crystal & space group & method & average imaginary part of the interband relative permittivity (800–2500 nm) \\
\hline
monoclinic TaHf$_2$Te$_6$ & C2/m & r²SCAN+rVV10 & 13 \\
orthorhombic Ga$_5$Ir$_3$Ca$_2$ & Ibam & DFT-r2SCAN & 29 \\